Calculated properties

HSE06 gives F_O in amorphous In-Ga oxide (In:Ga = 1:5) (in place of an O atom that had three Ga neighbors at 1.87, 1.91 and 1.92 Å, Fermi level at the bottom of the conduction band, with 1/2 F2 and 1/2 O2 as references) (remark: a learned potential made the glass; not checked against measurements; one site in one model; includes a lasting rearrangement of the glass) an E^f (q = +1) of -0.49 eV and an E^f (q = -1) of 1.00 eV.
HSE06 gives a Si vacancy near the interface of Si3N4 on Si(001) (2.5 Å into the Si from interface 2, at a site bonded to 4 Si, Fermi level at the VBM of Si, against Si) (remark: one site in one model; includes a wider rearrangement of the stack; not converged with the cell's size; not checked against measurements) a defect formation energy E_f for q = -1 of 2.50 eV.
r2SCAN+rVV10//rev-vdW-DF2 gives atomic Ir adsorbed on Ir(111) precovered with 7.8 CO per nm² (in-plane cell area 1.03 nm²) (remark: the same calculation in rev-vdW-DF2 missed its lab check on clean surfaces) a formation energy relative to Ir(s) of 2.16 eV and a ΔΔE_ads vs. clean surface (positive = weaker binding) of 0.23 eV.
rev-vdW-DF2 gives incoming H atom adsorbed on Ru(0001) with 7.9 O per nm² already on the surface (in-plane cell area 1.02 nm²) (remark: this method missed its lab check on clean surfaces) a ΔE_form, H2(g) reference of -0.21 eV and a ΔΔE_ads vs. clean surface (positive = weaker binding) of 0.41 eV.
r²SCAN gives N_O in amorphous In-Ga oxide (In:Ga = 3:1) (fourfold O site in the pristine host with Ga at 1.85 Å and In at 2.17, 2.31 and 2.32 Å, EF = EC, ½N2 and ½O2 as references) (remark: a learned potential made the glass; not checked against measurements, and a related check on crystals missed; one site in one model) an E^f (q = -1) of 4.07 eV.
PBEsol gives the W adatom on bcc W(111) (ideal cut) (remark: not checked against measurements; this ideal face wouldn't be stable in equilibrium) a formation energy E_f, bulk reference of 0.19 eV.
HSE06 gives an O vacancy in amorphous InGaZnO4 (mean over 3 sites with 2 In + 1 Ga around the O site, Fermi level at the conduction band minimum, against ½O2) (remark: a learned potential made the glass; not checked against measurements; some of its traps are shallow in r2SCAN, and may ionise in a larger cell) an E^f (q = 0) of 3.45 eV.
r2SCAN+rVV10//rev-vdW-DF2 predicts that SiF3(ads) on the mixed Ni–Si termination of NiSi(010) (unit cell edges b < a < c) (remark: the same calculation in rev-vdW-DF2 missed its lab check) has a ΔEf (vs. HF(g), SiH4(g), H2(g)) of -4.94 eV.
rev-vdW-DF2 gives CH3N(CH)NH2 adsorbed on Rh(111) (remark: this method missed its lab check) a ΔEf (vs. CH4(g), NH3(g), H2(g)) of 2.40 eV.
HSE06 (relaxed in HSE06) predicts that interstitial F in amorphous Ga-Zn oxide (Ga:Zn = 1:5) (at a site where it rests at charge -1 as a fluoride ion, with F bonded to Zn at 1.93 Å, Zn at 1.99 Å, Fermi level at the conduction band minimum, against ½F2) (remark: a learned potential made the glass; not checked against measurements; one site in one model) has an E^f (q = -1) of -3.44 eV.
HISS predicts that interstitial H near the interface of amorphous Al2O3 on amorphous InGaZn4O7 (0.8 Å into the amorphous Al2O3 from interface 1, bonded to 1 O at charge +1, bonded to 1 Ga at charge -1, Fermi level at the VBM of amorphous InGaZn4O7, against H2 molecules) (remark: one site in one model; includes a wider rearrangement of the stack; not checked against measurements) has a defect formation energy E_f for q = -1 of 3.84 eV.
optB88-vdW//rev-vdW-DF2 gives Mo(N(CH3)2)(NH) adsorbed on Mo/N-terminated β-Mo2N(001) (remark: the same calculation in rev-vdW-DF2 missed its lab check) a reaction energy to form it from solid molybdenum and gaseous CH4, NH3 and H2 of 0.54 eV.
optB88-vdW//rev-vdW-DF2 gives NH2 adsorbed on O-precovered Mo(110) with 10.7 O atoms per nm² (in-plane cell area 1.12 nm²) (remark: the same calculation in rev-vdW-DF2 missed its lab check on clean surfaces; the layer has a lower arrangement that the search missed) a formation energy referenced to gas-phase NH3 and H2 of -1.18 eV and a ΔΔE_ads vs. clean surface (positive = weaker binding) of 0.08 eV.
HISS gives interstitial fluorine in amorphous indium zinc oxide (In:Zn = 2:1) (site where it relaxes to a fluoride ion in charge state -1, F coordinated to two In atoms at 2.17 and 2.24 Å, EF at the CBM, relative to ½F2) (remark: a learned potential made the glass; not checked against measurements; one site in one model) an E^f (q = -1) of -3.06 eV.
RPBE//rev-vdW-DF2 gives SiH3 adsorbed on Si-terminated C54-TiSi2(111) precovered with 10.3 Cl per nm² (1.36 nm² cell) (remark: the same calculation in rev-vdW-DF2 missed its lab check on clean surfaces; the surface itself rearranges; the layer rearranges into a lower form than its reference; the layer has a lower arrangement that the search missed; may include a further rebuilding of the surface) a formation energy referenced to gas-phase SiH4 and H2 of 1.08 eV and a ΔΔE_ads vs. clean surface (positive = weaker binding) of 1.06 eV.
optB88-vdW//rev-vdW-DF2 gives Al centre with 2 N(CH3)2 groups adsorbed at the Al/Ni-terminated (110) face of NiAl (remark: the same calculation in rev-vdW-DF2 missed its lab check) a reaction energy to form it from solid aluminum and gaseous CH4, NH3 and H2 of 1.02 eV.
HSE06 (relaxed in HSE06) gives F_O in amorphous In-Ga-Zn-O (In:Ga:Zn = 2:1:3) (replacing O that had bonds to Ga (1.86 Å), Zn (1.99 and 2.07 Å) and In (2.24 Å), n-type limit (EF at CBM), ½F2 and ½O2 reservoirs) (remark: a learned potential made the glass; not checked against measurements; one site in one model) an E^f (q = +1) of -0.16 eV and an E^f (q = -1) of 1.00 eV.
HSE06 gives interstitial N2 in an amorphous In–Ga–Zn oxide with atomic ratio In:Ga:Zn = 1:4:1 (void-adjacent site where it sits as molecular N2 in charge state 0, neither N bonded to a metal, EF at the CBM, relative to N2 gas) (remark: a learned potential made the glass; not checked against measurements; without dispersion; one site in one model) an E^f (q = 0) of 1.93 eV.
HISS predicts that N_O in amorphous In-Ga oxide (In:Ga = 1:1) (O site originally coordinated by Ga (1.83 Å) and two In (2.11, 2.16 Å), EF at the CBM, referenced to ½N2 and ½O2) (remark: a learned potential made the glass; not checked against measurements, and a related check on crystals missed; one site in one model) has an E^f (q = +1) of 5.97 eV and an E^f (q = -1) of 3.67 eV.
r2SCAN+rVV10//rev-vdW-DF2 predicts that SiI2CH3/Cu(111) (remark: the same calculation in rev-vdW-DF2 missed its lab check; some starts fell apart, so it may be short-lived) has a formation energy relative to CH4(g), SiH4(g), HI(g) and H2(g) of -1.87 eV.
r2SCAN+rVV10//rev-vdW-DF2 gives Ti(CH3CH(CH3)O)(CH3C(CH3)O) adsorbed on Si/Ti-terminated Ti5Si3(0001) (remark: the same calculation in rev-vdW-DF2 missed its lab check; run without spin, with rev-vdW-DF2's change with spin added; the program warned about an electronic state) a reaction energy to form it from solid titanium and gaseous CH4, H2O and H2 of 0.03 eV.
r²SCAN predicts that F at an interstitial site in amorphous In-Ga-Zn oxide (In:Ga:Zn = 5:1:6 at. ratio) (site of a threefold-coordinated fluoride anion at charge -1, F bound to Zn at 2.20 Å and In at 2.21 and 2.26 Å, EF at the bottom of the conduction band, with respect to ½F2) (remark: a learned potential made the glass; not checked against measurements; one site in one model; includes a lasting rearrangement of the glass) has an E^f (q = -1) of -2.86 eV.
r2SCAN+rVV10//rev-vdW-DF2 gives iPr-amd adsorbed on Si-terminated CoSi2(111) (iPr-amd: N,N'-diisopropylacetamidinate) (remark: the same calculation in rev-vdW-DF2 missed its lab check) a ΔEf (vs. CH4(g), NH3(g), H2(g)) of 5.83 eV.
optB88-vdW//rev-vdW-DF2 gives Mo(N(CH3)2)2 adsorbed on Si-terminated hexagonal MoSi2(10-11) (remark: the same calculation in rev-vdW-DF2 missed its lab check) a reaction energy to form it from solid molybdenum and gaseous CH4, NH3 and H2 of 2.31 eV.